With DFT-HSE06, we obtain for Ir1 Ta2 W2 (I4/mmm, no. 139) a density of states within about 0.2 eV of the Fermi level of 0.583 states/eV per atom.